Relaxed structures from a DFT study of these cases:
- a 2-atom Sb cluster on hydroxylated monoclinic HfO2(-111), with 2.3 terminal OH and 2.3 bridging OH per nm²
- a single Sb adatom on hydroxylated monoclinic HfO2(-111), with 2.3 terminal OH and 2.3 bridging OH per nm²
- a 3-atom Sb cluster on hydroxylated monoclinic HfO2(-111), with 2.3 terminal OH and 2.3 bridging OH per nm²
- a 4-atom Sb cluster on hydroxylated monoclinic HfO2(-111), with 2.3 terminal OH and 2.3 bridging OH per nm²
- a 5-atom Sb cluster on hydroxylated monoclinic HfO2(-111), with 2.3 terminal OH and 2.3 bridging OH per nm²
- a 6-atom Sb cluster on hydroxylated monoclinic HfO2(-111), with 2.3 terminal OH and 2.3 bridging OH per nm²

They can include metastable forms and reference structures, such as a clean host or a free molecule. Learned potentials proposed many of the starting structures, and made any amorphous part.

A slab (H12Hf36O78Sb5, net moment 1 μB), relaxed in r2SCAN+rVV10 with the first 45 atoms held:
131
Lattice="11.8704 0 0 -4.9449 11.0328 0 0 0 29.8" pbc="T T F"
H 5.752 0.768 2.002
H 0.146 4.445 2.002
H 6.412 8.123 2.002
O 6.536 0.736 2.554
O 0.931 4.414 2.554
O 7.197 8.091 2.554
H 7.313 2.318 2.788
H 1.708 5.995 2.788
H -3.897 9.673 2.788
O 7.826 3.063 3.194
O 2.221 6.74 3.194
O -3.384 10.418 3.194
O 10.59 0.437 3.717
O 4.985 4.115 3.717
O -0.62 7.792 3.717
O 4.18 0.523 3.891
O -1.425 4.201 3.891
O 4.84 7.878 3.891
O 1.743 1.993 4.308
Hf 9.5 2.306 4.263
O 8.008 5.67 4.308
Hf 3.895 5.984 4.263
O 2.403 9.348 4.308
Hf -1.71 9.662 4.263
Hf 6.26 0.164 4.484
O 8.253 0.694 4.527
Hf 3.756 2.563 4.467
Hf 0.655 3.842 4.484
O 2.648 4.372 4.527
Hf -1.849 6.241 4.467
Hf 6.92 7.519 4.484
O -2.957 8.05 4.527
Hf 4.416 9.918 4.467
Hf 0.508 0.409 4.787
Hf 6.773 4.087 4.787
Hf 1.168 7.764 4.787
O 5.818 2.115 5.187
O 0.212 5.793 5.187
O 6.478 9.47 5.187
O -0.556 2.245 5.378
O 5.71 5.923 5.378
O 0.105 9.6 5.378
O 8.502 3.201 5.728
O 2.897 6.879 5.728
O -2.708 10.556 5.728
O 3.706 2.764 6.429
O -1.91 6.435 6.431
O 4.359 10.137 6.442
O 6.623 0.145 6.805
O 1.004 3.827 6.787
O 7.27 7.516 6.793
O 0.205 0.3 6.95
O 6.47 3.974 6.938
O 0.863 7.655 6.938
Hf 5.505 1.974 7.295
Hf -0.113 5.649 7.289
Hf 6.131 9.35 7.313
Hf 5.992 5.959 7.534
O 4.228 0.413 7.606
Hf -0.272 2.283 7.592
O -1.382 4.09 7.62
O 4.874 7.768 7.595
Hf 0.393 9.636 7.554
O 9.633 1.677 7.706
O 4.017 5.362 7.67
Hf 2.901 7.175 7.749
O -1.594 9.035 7.663
Hf -2.691 10.854 7.734
Hf 8.517 3.49 7.753
Hf 8.38 0.104 8.027
Hf 2.76 3.799 7.966
Hf -2.852 7.472 7.968
O 1.788 1.796 8.328
O 8.028 5.47 8.339
O 2.419 9.147 8.364
O 7.251 1.953 8.515
O 1.619 5.625 8.508
O -3.98 9.319 8.528
O 4.556 3.009 8.829
O -1.053 6.683 8.835
O 5.199 10.311 8.894
O -0.249 2.563 9.62
O 5.986 6.254 9.563
O 0.347 9.874 9.592
O 8.81 3.557 9.948
O 3.185 7.173 9.897
O -2.382 10.874 9.899
O 2.437 3.666 10.059
O -3.196 7.361 10.053
O 3.067 10.993 10.125
Hf 1.49 1.672 10.451
Hf 7.72 5.368 10.478
Hf 2.114 9.025 10.506
O 5.6 1.384 10.714
Hf -3.631 9.306 10.722
Hf 7.598 1.93 10.809
Hf 4.503 3.214 10.787
O -0.02 5.065 10.792
Hf 1.98 5.592 10.779
Hf -1.107 6.904 10.787
O 6.287 8.743 10.872
Hf 5.138 10.565 10.932
O 0.268 0.096 10.966
O 6.5 3.779 10.964
Hf 4.983 7.138 11.038
O 0.906 7.433 11.026
Hf -1.319 3.52 11.14
Hf -0.595 10.848 11.069
O 9.669 1.567 11.319
O 4.05 5.255 11.41
O -1.58 8.913 11.414
O 3.282 1.681 11.523
O -2.378 5.436 11.523
O 3.887 8.937 11.54
O 0.561 2.675 12.114
O 6.657 6.335 12.108
O 1.075 10.066 12.107
H 1.072 3.518 12.439
H 7.21 7.017 12.534
H 1.589 10.801 12.528
O 7.271 1.398 12.73
O 1.729 4.866 12.703
O -3.686 8.645 12.83
H -2.718 8.562 12.917
H 2.536 4.812 13.222
H 7.973 1.456 13.387
Sb 5.212 10.609 14.082
Sb -0.061 1.766 14.163
Sb -1.726 3.917 14.267
Sb 7.596 9.323 14.823
Sb 2.309 0.552 14.864

A slab (H12Hf36O78Sb5, net moment 1 μB), relaxed in r2SCAN+rVV10 with the first 45 atoms held:
131
Lattice="11.8704 0 0 -4.9449 11.0328 0 0 0 29.8" pbc="T T F"
H 5.752 0.768 2.002
H 0.146 4.445 2.002
H 6.412 8.123 2.002
O 6.536 0.736 2.554
O 0.931 4.414 2.554
O 7.197 8.091 2.554
H 7.313 2.318 2.788
H 1.708 5.995 2.788
H -3.897 9.673 2.788
O 7.826 3.063 3.194
O 2.221 6.74 3.194
O -3.384 10.418 3.194
O 10.59 0.437 3.717
O 4.985 4.115 3.717
O -0.62 7.792 3.717
O 4.18 0.523 3.891
O -1.425 4.201 3.891
O 4.84 7.878 3.891
O 1.743 1.993 4.308
Hf 9.5 2.306 4.263
O 8.008 5.67 4.308
Hf 3.895 5.984 4.263
O 2.403 9.348 4.308
Hf -1.71 9.662 4.263
Hf 6.26 0.164 4.484
O 8.253 0.694 4.527
Hf 3.756 2.563 4.467
Hf 0.655 3.842 4.484
O 2.648 4.372 4.527
Hf -1.849 6.241 4.467
Hf 6.92 7.519 4.484
O -2.957 8.05 4.527
Hf 4.416 9.918 4.467
Hf 0.508 0.409 4.787
Hf 6.773 4.087 4.787
Hf 1.168 7.764 4.787
O 5.818 2.115 5.187
O 0.212 5.793 5.187
O 6.478 9.47 5.187
O -0.556 2.245 5.378
O 5.71 5.923 5.378
O 0.105 9.6 5.378
O 8.502 3.201 5.728
O 2.897 6.879 5.728
O -2.708 10.556 5.728
O 3.711 2.77 6.432
O -1.908 6.449 6.438
O 4.363 10.137 6.438
O 6.628 0.159 6.795
O 1 3.832 6.806
O 7.279 7.511 6.798
O 0.199 0.302 6.947
O 6.47 3.969 6.945
O 0.867 7.655 6.941
Hf 5.5 1.969 7.29
Hf -0.14 5.672 7.322
Hf 6.152 9.344 7.315
Hf 6 5.967 7.537
Hf 0.396 9.639 7.54
O 4.225 0.414 7.583
Hf -0.278 2.284 7.584
O -1.393 4.088 7.615
O 4.88 7.769 7.58
O 9.615 1.685 7.699
Hf 8.512 3.502 7.748
O 4.02 5.349 7.675
Hf 2.916 7.178 7.733
O -1.573 9.038 7.684
Hf -2.698 10.84 7.738
Hf 8.387 0.098 8.012
Hf 2.758 3.785 7.963
Hf -2.829 7.473 8.015
O 1.787 1.792 8.322
O 8.015 5.482 8.346
O 2.428 9.15 8.341
O 1.636 5.632 8.511
O -3.97 9.315 8.509
O 7.229 1.945 8.552
O 4.549 2.961 8.858
O -1.065 6.657 8.886
O 5.191 10.326 8.886
O -0.257 2.541 9.614
O 5.948 6.241 9.57
O 0.403 9.966 9.567
O 8.785 3.548 9.907
O 3.223 7.196 9.877
O -2.385 10.883 9.898
O 2.426 3.657 10.068
O -3.201 7.369 10.094
O 3.06 11.001 10.129
Hf 1.485 1.654 10.437
Hf 7.695 5.386 10.48
Hf 2.139 9.027 10.475
Hf 7.622 1.955 10.732
Hf 1.983 5.628 10.681
Hf 4.483 3.219 10.808
O 0.013 5.041 10.782
O 6.248 8.752 10.798
Hf -3.63 9.288 10.812
O 5.624 1.415 10.912
Hf -1.12 6.917 10.945
O 0.918 7.45 10.894
Hf 5.138 10.575 10.921
O 0.256 0.108 10.969
O 6.489 3.784 10.986
Hf -0.606 10.825 11.035
Hf -1.329 3.534 11.105
Hf 4.995 7.164 11.059
O 9.622 1.582 11.293
O 3.982 5.244 11.432
O -1.542 8.967 11.406
O -2.402 5.368 11.454
O 3.262 1.661 11.554
O 3.879 8.963 11.567
O 0.584 2.676 12.129
O 6.658 6.381 12.104
O 1.056 9.979 12.111
H 1.055 3.496 12.392
H 7.185 7.117 12.516
H 1.625 10.569 12.626
O -3.858 8.661 12.734
O 1.636 5.244 12.788
O 7.37 1.569 12.865
H 6.446 1.748 13.075
H 2.421 5.235 13.348
H -3.058 8.596 13.264
Sb -0.051 6.146 13.915
Sb 10.066 3.89 14.119
Sb 5.551 10.705 14.111
Sb 0.198 1.954 14.349
Sb 8.371 1.274 14.776

A slab (H12Hf36O78Sb5, net moment 1 μB), relaxed in r2SCAN+rVV10 with the first 45 atoms held:
131
Lattice="11.8704 0 0 -4.9449 11.0328 0 0 0 29.8" pbc="T T F"
H 5.752 0.768 2.002
H 0.146 4.445 2.002
H 6.412 8.123 2.002
O 6.536 0.736 2.554
O 0.931 4.414 2.554
O 7.197 8.091 2.554
H 7.313 2.318 2.788
H 1.708 5.995 2.788
H -3.897 9.673 2.788
O 7.826 3.063 3.194
O 2.221 6.74 3.194
O -3.384 10.418 3.194
O 10.59 0.437 3.717
O 4.985 4.115 3.717
O -0.62 7.792 3.717
O 4.18 0.523 3.891
O -1.425 4.201 3.891
O 4.84 7.878 3.891
O 1.743 1.993 4.308
Hf 9.5 2.306 4.263
O 8.008 5.67 4.308
Hf 3.895 5.984 4.263
O 2.403 9.348 4.308
Hf -1.71 9.662 4.263
Hf 6.26 0.164 4.484
O 8.253 0.694 4.527
Hf 3.756 2.563 4.467
Hf 0.655 3.842 4.484
O 2.648 4.372 4.527
Hf -1.849 6.241 4.467
Hf 6.92 7.519 4.484
O -2.957 8.05 4.527
Hf 4.416 9.918 4.467
Hf 0.508 0.409 4.787
Hf 6.773 4.087 4.787
Hf 1.168 7.764 4.787
O 5.818 2.115 5.187
O 0.212 5.793 5.187
O 6.478 9.47 5.187
O -0.556 2.245 5.378
O 5.71 5.923 5.378
O 0.105 9.6 5.378
O 8.502 3.201 5.728
O 2.897 6.879 5.728
O -2.708 10.556 5.728
O 3.703 2.767 6.433
O -1.907 6.444 6.434
O 4.359 10.125 6.436
O 6.616 0.149 6.792
O 1.005 3.828 6.787
O 7.272 7.503 6.788
O 0.203 0.299 6.943
O 6.472 3.975 6.941
O 0.864 7.653 6.939
Hf 5.495 1.978 7.297
Hf -0.115 5.656 7.295
Hf 6.148 9.337 7.3
Hf 5.997 5.955 7.546
Hf 0.392 9.633 7.545
O 4.226 0.413 7.617
Hf -0.273 2.28 7.561
O -1.383 4.092 7.616
O 4.884 7.767 7.616
O 9.625 1.68 7.684
O 4.019 5.361 7.674
O -1.587 9.037 7.672
Hf -2.698 10.848 7.748
Hf 8.516 3.494 7.755
Hf 2.906 7.172 7.751
Hf 8.365 0.111 7.996
Hf 2.756 3.798 7.979
Hf -2.852 7.473 7.984
O 1.773 1.799 8.341
O 8.035 5.473 8.357
O 2.429 9.148 8.356
O 7.242 1.952 8.513
O 1.627 5.628 8.507
O -3.975 9.307 8.505
O 4.552 3.011 8.841
O -1.056 6.685 8.847
O 5.202 10.344 8.857
O -0.281 2.547 9.591
O 5.986 6.217 9.579
O 0.373 9.877 9.577
O 8.81 3.535 9.941
O 3.193 7.191 9.917
O -2.399 10.879 9.913
O 2.434 3.662 10.076
O -3.186 7.346 10.081
O 3.077 11.002 10.098
Hf 1.471 1.686 10.48
Hf 7.734 5.365 10.509
Hf 2.123 9.03 10.509
O 5.593 1.388 10.715
Hf 7.588 1.929 10.799
Hf 4.495 3.211 10.804
O -0.013 5.075 10.764
Hf 1.982 5.603 10.803
Hf -1.114 6.901 10.808
O 6.257 8.744 10.771
Hf -3.623 9.289 10.799
Hf 5.142 10.551 10.838
O 0.245 0.097 10.972
O 6.505 3.773 10.998
Hf 4.998 7.141 11.041
O 0.903 7.445 11.014
Hf -0.6 10.826 11.034
Hf -1.267 3.492 11.09
O 9.66 1.556 11.375
O 4.056 5.246 11.412
O -1.555 8.927 11.41
O 3.268 1.663 11.569
O -2.349 5.377 11.564
O 3.907 8.988 11.568
O 0.495 2.717 12.063
O 6.679 6.388 12.109
O 1.071 10.066 12.1
H 0.998 3.475 12.472
H 7.19 7.133 12.512
H 1.581 10.818 12.5
O 7.253 1.356 12.726
O 1.712 4.999 12.741
O -3.888 8.739 12.758
H -3.062 8.644 13.241
H 2.519 4.957 13.262
H 7.973 1.361 13.364
Sb 10.64 0.204 14.108
Sb 10.164 2.972 14.37
Sb 1.523 0.64 14.566
Sb 0.493 2.793 16.151
Sb 11.727 0.06 16.762

A slab (H12Hf36O78Sb5, net moment 1 μB), relaxed in r2SCAN+rVV10 with the first 45 atoms held:
131
Lattice="11.8704 0 0 -4.9449 11.0328 0 0 0 29.8" pbc="T T F"
H 5.752 0.768 2.002
H 0.146 4.445 2.002
H 6.412 8.123 2.002
O 6.536 0.736 2.554
O 0.931 4.414 2.554
O 7.197 8.091 2.554
H 7.313 2.318 2.788
H 1.708 5.995 2.788
H -3.897 9.673 2.788
O 7.826 3.063 3.194
O 2.221 6.74 3.194
O -3.384 10.418 3.194
O 10.59 0.437 3.717
O 4.985 4.115 3.717
O -0.62 7.792 3.717
O 4.18 0.523 3.891
O -1.425 4.201 3.891
O 4.84 7.878 3.891
O 1.743 1.993 4.308
Hf 9.5 2.306 4.263
O 8.008 5.67 4.308
Hf 3.895 5.984 4.263
O 2.403 9.348 4.308
Hf -1.71 9.662 4.263
Hf 6.26 0.164 4.484
O 8.253 0.694 4.527
Hf 3.756 2.563 4.467
Hf 0.655 3.842 4.484
O 2.648 4.372 4.527
Hf -1.849 6.241 4.467
Hf 6.92 7.519 4.484
O -2.957 8.05 4.527
Hf 4.416 9.918 4.467
Hf 0.508 0.409 4.787
Hf 6.773 4.087 4.787
Hf 1.168 7.764 4.787
O 5.818 2.115 5.187
O 0.212 5.793 5.187
O 6.478 9.47 5.187
O -0.556 2.245 5.378
O 5.71 5.923 5.378
O 0.105 9.6 5.378
O 8.502 3.201 5.728
O 2.897 6.879 5.728
O -2.708 10.556 5.728
O 3.701 2.768 6.436
O -1.907 6.446 6.433
O 4.361 10.121 6.434
O 6.611 0.153 6.791
O 1.007 3.824 6.788
O 7.272 7.503 6.787
O 0.205 0.297 6.939
O 6.47 3.973 6.941
O 0.864 7.656 6.942
Hf 5.49 1.979 7.299
Hf -0.115 5.658 7.295
Hf 6.154 9.334 7.296
Hf -0.271 2.276 7.542
Hf 5.996 5.953 7.548
O 4.224 0.414 7.618
O -1.383 4.09 7.616
O 4.889 7.767 7.621
Hf 0.388 9.636 7.566
O 9.619 1.682 7.676
O 4.021 5.358 7.677
Hf 2.908 7.174 7.748
O -1.585 9.037 7.684
Hf 8.511 3.495 7.751
Hf -2.693 10.848 7.755
Hf 8.359 0.114 7.984
Hf 2.757 3.794 7.987
Hf -2.852 7.47 7.986
O 2.432 9.153 8.346
O 1.769 1.793 8.353
O 8.032 5.471 8.354
O 7.23 1.949 8.519
O 1.633 5.632 8.496
O -3.971 9.306 8.505
O -1.064 6.681 8.84
O 5.211 10.362 8.843
O 4.553 2.999 8.861
O -0.286 2.53 9.572
O 5.983 6.2 9.583
O 0.387 9.906 9.599
O 8.796 3.526 9.921
O 3.2 7.204 9.915
O -2.402 10.883 9.94
O 2.418 3.669 10.077
O -3.193 7.323 10.084
O 3.09 11.013 10.082
Hf 1.459 1.683 10.497
Hf 7.732 5.36 10.514
Hf 2.126 9.035 10.499
O -0.016 5.061 10.719
O 6.259 8.743 10.733
O 5.593 1.396 10.821
Hf 7.585 1.925 10.795
Hf 4.487 3.225 10.827
Hf 1.976 5.611 10.791
Hf -1.117 6.884 10.804
Hf -3.615 9.279 10.804
Hf 5.158 10.563 10.805
O 0.241 0.093 11.007
Hf -1.266 3.471 11.032
O 6.512 3.769 11.026
Hf 5.002 7.152 11.036
O 0.896 7.445 10.979
Hf -0.614 10.828 11.107
O 9.665 1.571 11.402
O 4.045 5.256 11.41
O -1.546 8.893 11.37
O 3.238 1.7 11.546
O -2.345 5.333 11.578
O 3.932 9.016 11.568
O 0.412 2.719 12.101
O 6.675 6.39 12.11
O 1.133 10.031 12.095
H 0.916 3.487 12.479
H 7.192 7.136 12.511
H 1.659 10.767 12.493
O 7.397 1.296 12.75
O 1.659 5.056 12.722
O -3.901 8.709 12.735
H 8.261 1.234 13.169
H 2.445 4.999 13.273
H -3.112 8.683 13.286
Sb 3.747 0.083 14.299
Sb 4.818 3.901 14.682
Sb 2.372 2.421 15.088
Sb 6.012 1.395 15.35
Sb 4.262 2.754 17.201

A slab (H12Hf36O78Sb5, net moment 1 μB), relaxed in PBEsol with the first 45 atoms held:
131
Lattice="11.8704 0 0 -4.9449 11.0328 0 0 0 29.8" pbc="T T F"
H 5.752 0.768 2.002
H 0.146 4.445 2.002
H 6.412 8.123 2.002
O 6.536 0.736 2.554
O 0.931 4.414 2.554
O 7.197 8.091 2.554
H 7.313 2.318 2.788
H 1.708 5.995 2.788
H -3.897 9.673 2.788
O 7.826 3.063 3.194
O 2.221 6.74 3.194
O -3.384 10.418 3.194
O 10.59 0.437 3.717
O 4.985 4.115 3.717
O -0.62 7.792 3.717
O 4.18 0.523 3.891
O -1.425 4.201 3.891
O 4.84 7.878 3.891
O 1.743 1.993 4.308
Hf 9.5 2.306 4.263
O 8.008 5.67 4.308
Hf 3.895 5.984 4.263
O 2.403 9.348 4.308
Hf -1.71 9.662 4.263
Hf 6.26 0.164 4.484
O 8.253 0.694 4.527
Hf 3.756 2.563 4.467
Hf 0.655 3.842 4.484
O 2.648 4.372 4.527
Hf -1.849 6.241 4.467
Hf 6.92 7.519 4.484
O -2.957 8.05 4.527
Hf 4.416 9.918 4.467
Hf 0.508 0.409 4.787
Hf 6.773 4.087 4.787
Hf 1.168 7.764 4.787
O 5.818 2.115 5.187
O 0.212 5.793 5.187
O 6.478 9.47 5.187
O -0.556 2.245 5.378
O 5.71 5.923 5.378
O 0.105 9.6 5.378
O 8.502 3.201 5.728
O 2.897 6.879 5.728
O -2.708 10.556 5.728
O 3.707 2.761 6.426
O -1.909 6.44 6.432
O 4.357 10.134 6.439
O 6.621 0.146 6.804
O 1.003 3.838 6.79
O 7.268 7.514 6.798
O 0.206 0.298 6.949
O 6.471 3.972 6.935
O 0.865 7.653 6.937
Hf 5.508 1.963 7.283
Hf -0.124 5.647 7.279
Hf 6.131 9.347 7.306
Hf 5.992 5.957 7.536
O 4.222 0.411 7.594
Hf -0.27 2.287 7.592
O -1.39 4.089 7.602
O 4.871 7.765 7.584
Hf 0.389 9.641 7.564
O 9.633 1.678 7.713
O 4.008 5.364 7.675
Hf 2.901 7.187 7.741
O -1.594 9.033 7.678
Hf -2.698 10.854 7.743
Hf 8.512 3.486 7.758
Hf 8.38 0.106 8.026
Hf 2.762 3.789 7.96
Hf -2.854 7.472 7.976
O 1.78 1.798 8.325
O 8.016 5.468 8.344
O 2.401 9.151 8.366
O 7.247 1.948 8.52
O 1.614 5.631 8.523
O -3.979 9.311 8.529
O 4.558 3 8.814
O -1.057 6.663 8.838
O 5.189 10.3 8.88
O -0.25 2.594 9.61
O 5.963 6.231 9.569
O 0.331 9.892 9.604
O 3.189 7.187 9.883
O -2.387 10.873 9.913
O 8.806 3.555 9.954
O 2.444 3.677 10.047
O -3.199 7.347 10.052
O 3.063 10.992 10.114
Hf 1.463 1.677 10.468
Hf 7.717 5.358 10.484
Hf 2.095 9.046 10.514
O 5.59 1.391 10.738
Hf 1.984 5.623 10.682
Hf -3.634 9.301 10.722
Hf 7.6 1.928 10.802
Hf 4.504 3.208 10.765
O 0.002 5.078 10.849
Hf -1.117 6.893 10.79
O 0.25 0.076 10.93
O 6.276 8.734 10.856
Hf 5.124 10.555 10.919
O 6.494 3.773 10.984
Hf 4.986 7.14 11.047
O 0.908 7.432 11.025
Hf -0.616 10.852 11.108
Hf -1.304 3.508 11.17
O 9.659 1.557 11.301
O 3.992 5.267 11.443
O -1.587 8.89 11.418
O 3.278 1.711 11.511
O -2.373 5.419 11.53
O 3.881 8.938 11.54
O 0.537 2.645 12.082
O 6.655 6.34 12.098
O 1.081 10.087 12.102
H 7.23 7.055 12.494
H 1.608 10.874 12.492
H 1.266 3.913 12.572
O 7.279 1.295 12.707
O 1.759 4.816 12.73
O -3.72 8.517 12.784
H -2.734 8.454 12.855
H 2.663 4.635 13.052
H 8.016 1.289 13.347
Sb 0.093 1.765 13.957
Sb 5.277 10.666 14.046
Sb 10.145 3.768 14.293
Sb 2.472 0.443 14.58
Sb 7.633 9.344 14.782

A slab (H12Hf36O78Sb5, net moment 1 μB), relaxed in rev-vdW-DF2 with the first 45 atoms held:
131
Lattice="11.8704 0 0 -4.9449 11.0328 0 0 0 29.8" pbc="T T F"
H 5.752 0.768 2.002
H 0.146 4.445 2.002
H 6.412 8.123 2.002
O 6.536 0.736 2.554
O 0.931 4.414 2.554
O 7.197 8.091 2.554
H 7.313 2.318 2.788
H 1.708 5.995 2.788
H -3.897 9.673 2.788
O 7.826 3.063 3.194
O 2.221 6.74 3.194
O -3.384 10.418 3.194
O 10.59 0.437 3.717
O 4.985 4.115 3.717
O -0.62 7.792 3.717
O 4.18 0.523 3.891
O -1.425 4.201 3.891
O 4.84 7.878 3.891
O 1.743 1.993 4.308
Hf 9.5 2.306 4.263
O 8.008 5.67 4.308
Hf 3.895 5.984 4.263
O 2.403 9.348 4.308
Hf -1.71 9.662 4.263
Hf 6.26 0.164 4.484
O 8.253 0.694 4.527
Hf 3.756 2.563 4.467
Hf 0.655 3.842 4.484
O 2.648 4.372 4.527
Hf -1.849 6.241 4.467
Hf 6.92 7.519 4.484
O -2.957 8.05 4.527
Hf 4.416 9.918 4.467
Hf 0.508 0.409 4.787
Hf 6.773 4.087 4.787
Hf 1.168 7.764 4.787
O 5.818 2.115 5.187
O 0.212 5.793 5.187
O 6.478 9.47 5.187
O -0.556 2.245 5.378
O 5.71 5.923 5.378
O 0.105 9.6 5.378
O 8.502 3.201 5.728
O 2.897 6.879 5.728
O -2.708 10.556 5.728
O 3.702 2.766 6.445
O -1.915 6.436 6.445
O 4.355 10.134 6.457
O 6.626 0.145 6.821
O 1.009 3.825 6.801
O 7.274 7.518 6.81
O 0.206 0.296 6.967
O 6.471 3.97 6.955
O 0.862 7.652 6.954
Hf 5.503 1.975 7.311
Hf -0.113 5.647 7.303
Hf 6.131 9.347 7.33
O 4.223 0.412 7.627
Hf -0.269 2.281 7.615
O -1.386 4.087 7.641
Hf 5.996 5.958 7.56
O 4.872 7.765 7.621
Hf 0.394 9.634 7.578
O 9.631 1.668 7.719
O 4.019 5.356 7.689
O -1.597 9.031 7.684
Hf 8.513 3.481 7.773
Hf 2.895 7.165 7.77
Hf -2.699 10.851 7.757
Hf 2.756 3.792 8.005
Hf -2.852 7.464 8.003
Hf 8.376 0.098 8.06
O 1.783 1.797 8.369
O 8.028 5.465 8.373
O 2.417 9.141 8.397
O 1.614 5.617 8.54
O 7.245 1.945 8.555
O -3.986 9.312 8.573
O 4.558 3.002 8.87
O -1.051 6.675 8.87
O 5.204 10.306 8.933
O 5.982 6.242 9.604
O 0.341 9.866 9.627
O -0.274 2.542 9.653
O 3.186 7.164 9.94
O -2.386 10.87 9.939
O 8.818 3.546 9.987
O 2.438 3.662 10.114
O -3.193 7.348 10.104
O 3.069 10.985 10.172
Hf 1.473 1.676 10.521
Hf 7.726 5.355 10.53
Hf 2.111 9.017 10.555
O 5.6 1.375 10.762
Hf 4.498 3.2 10.843
O -0.021 5.062 10.835
Hf -1.111 6.891 10.836
Hf -3.628 9.303 10.778
Hf 7.602 1.925 10.866
Hf 1.98 5.589 10.855
O 6.285 8.732 10.928
O 6.501 3.771 11.033
Hf 5.135 10.551 10.979
O 0.263 0.086 11.051
Hf 4.984 7.12 11.097
O 0.898 7.434 11.084
Hf -0.6 10.838 11.12
Hf -1.302 3.497 11.209
O 9.664 1.554 11.403
O 4.056 5.242 11.482
O -1.588 8.91 11.49
O 3.277 1.663 11.606
O -2.377 5.419 11.606
O 3.882 8.926 11.614
O 0.543 2.692 12.145
O 6.668 6.328 12.175
O 1.073 10.058 12.171
H 1.049 3.493 12.531
H 7.228 7.027 12.592
H 1.591 10.811 12.589
O 7.253 1.375 12.799
O 1.725 4.944 12.801
O -3.697 8.641 12.912
H -2.72 8.547 13.002
H 2.542 4.907 13.326
H 7.961 1.444 13.463
Sb 5.083 10.449 14.198
Sb 10.026 3.889 14.364
Sb -0.275 1.668 14.451
Sb 7.552 9.259 14.949
Sb 2.176 0.582 15.094

A slab (H12Hf36O78Sb5, net moment 1 μB), relaxed in PBEsol with the first 45 atoms held:
131
Lattice="11.8704 0 0 -4.9449 11.0328 0 0 0 29.8" pbc="T T F"
H 5.752 0.768 2.002
H 0.146 4.445 2.002
H 6.412 8.123 2.002
O 6.536 0.736 2.554
O 0.931 4.414 2.554
O 7.197 8.091 2.554
H 7.313 2.318 2.788
H 1.708 5.995 2.788
H -3.897 9.673 2.788
O 7.826 3.063 3.194
O 2.221 6.74 3.194
O -3.384 10.418 3.194
O 10.59 0.437 3.717
O 4.985 4.115 3.717
O -0.62 7.792 3.717
O 4.18 0.523 3.891
O -1.425 4.201 3.891
O 4.84 7.878 3.891
O 1.743 1.993 4.308
Hf 9.5 2.306 4.263
O 8.008 5.67 4.308
Hf 3.895 5.984 4.263
O 2.403 9.348 4.308
Hf -1.71 9.662 4.263
Hf 6.26 0.164 4.484
O 8.253 0.694 4.527
Hf 3.756 2.563 4.467
Hf 0.655 3.842 4.484
O 2.648 4.372 4.527
Hf -1.849 6.241 4.467
Hf 6.92 7.519 4.484
O -2.957 8.05 4.527
Hf 4.416 9.918 4.467
Hf 0.508 0.409 4.787
Hf 6.773 4.087 4.787
Hf 1.168 7.764 4.787
O 5.818 2.115 5.187
O 0.212 5.793 5.187
O 6.478 9.47 5.187
O -0.556 2.245 5.378
O 5.71 5.923 5.378
O 0.105 9.6 5.378
O 8.502 3.201 5.728
O 2.897 6.879 5.728
O -2.708 10.556 5.728
O 3.704 2.772 6.432
O -1.906 6.449 6.433
O 4.36 10.13 6.434
O 6.617 0.153 6.793
O 1.006 3.831 6.788
O 7.273 7.506 6.789
O 0.208 0.302 6.94
O 6.476 3.978 6.938
O 0.868 7.655 6.935
Hf 5.494 1.974 7.289
Hf -0.116 5.652 7.287
Hf 6.147 9.333 7.292
Hf 6.001 5.959 7.544
Hf 0.396 9.637 7.543
O 4.223 0.414 7.604
Hf -0.268 2.285 7.563
O -1.386 4.092 7.607
O 4.881 7.767 7.604
O 9.627 1.685 7.693
O 4.022 5.364 7.681
O -1.584 9.04 7.679
Hf -2.702 10.852 7.749
Hf 8.512 3.496 7.756
Hf 2.903 7.174 7.752
Hf 8.368 0.118 7.997
Hf 2.759 3.804 7.981
Hf -2.848 7.48 7.985
O 1.768 1.801 8.346
O 8.031 5.474 8.36
O 2.423 9.15 8.357
O 7.242 1.954 8.514
O 1.627 5.629 8.507
O -3.975 9.309 8.505
O 4.554 3.007 8.835
O -1.054 6.682 8.841
O 5.203 10.343 8.848
O -0.282 2.558 9.593
O 5.985 6.231 9.574
O 0.373 9.895 9.572
O 8.81 3.537 9.945
O 3.193 7.195 9.916
O -2.401 10.882 9.914
O 2.441 3.669 10.07
O -3.179 7.352 10.074
O 3.083 11.009 10.09
Hf 1.466 1.691 10.487
Hf 7.732 5.37 10.512
Hf 2.121 9.037 10.511
O 5.597 1.401 10.726
Hf 7.594 1.935 10.791
Hf 4.495 3.211 10.796
O -0.01 5.089 10.775
Hf 1.989 5.611 10.789
Hf -1.114 6.903 10.8
O 6.26 8.754 10.769
Hf -3.619 9.296 10.787
Hf 5.141 10.549 10.829
O 0.245 0.101 10.979
O 6.506 3.779 11.005
Hf 5.006 7.144 11.043
O 0.903 7.452 11.015
Hf -0.594 10.83 11.036
Hf -1.26 3.498 11.101
O 9.661 1.557 11.379
O 4.055 5.252 11.418
O -1.557 8.933 11.417
O 3.272 1.669 11.561
O -2.345 5.383 11.557
O 3.911 8.994 11.558
O 0.509 2.74 12.061
O 6.692 6.412 12.097
O 1.081 10.086 12.087
H 1.027 3.543 12.449
H 7.216 7.197 12.478
H 1.605 10.88 12.466
O 7.256 1.289 12.706
O 1.722 4.94 12.717
O 7.975 8.677 12.733
H 2.562 4.871 13.201
H -3.048 8.574 13.199
H 8.01 1.256 13.323
Sb 10.573 0.204 14.06
Sb 10.095 2.955 14.309
Sb 1.427 0.672 14.616
Sb 0.311 2.771 16.21
Sb 11.568 0.031 16.746
